Simulation summary

Formula  System  Theory  Remark  Result
added N atom at a regular Ge-Ge bond near the GeO<sub>2</sub>/Ge(001) interface  Ge side of interface 1, d = 1.1 Å  r2SCAN  one site in one model; a nearby site is lower; a lower state of another sort isn't counted; not checked against measurements  binding energy (positive if bound) relative to a free N atom (Fermi level at the CBM of Ge) 3.58 eV
the reaction CoH(PF3)3* → Co(PF3)3* + H* on Co/Si-terminated CoSi2(110)  -  RPBE//rev-vdW-DF2  this method puts whole depositions too far uphill  reaction energy (each species adsorbed separately) -0.25 eV